Q: What does r2SCAN+rVV10 give for CrSe₃ (chromium selenide) (space group P2₁/c)?
A: The hole density of states mass is 2.2 m_e, the effective density of valence states at 300 K is 8.1e+19 per cm³ and the distance to the next valence band of its spin is 0.02 eV.

Task: estimate the r2SCAN+rVV10 result for LiPH2Se2 (space group C2/m).
Answer: hole density of states mass 1.8 m_e, effective density of valence states at 300 K 6e+19 per cm³ and distance to the next valence band 0.37 eV